crystal & space group & functional & X-ray linear dichroism (XLD) at the oxygen K edge [Mb] & energy of the first O K-edge peak below the conduction band minimum (BSE) [eV] \\
\hline
Ca4(O2)F6 & C2/m & BSE on r2SCAN & 16.26 & 5.7 \\